Calculated properties

According to DFT-LDA, GeBiSbTe4 [#166] (+1% uniaxial strain along [1-100]) has a calculated smallest direct gap of 0.350 eV. In the lab, unstrained GeBiSbTe4 (trigonal, R-3m) shows a band gap of 0.2 eV.
At the DFT (PBEsol) level, CdHgZn2S4 [Cm] (-3% biaxial strain in the (100) plane) shows a volume of 21.2 Å³/atom.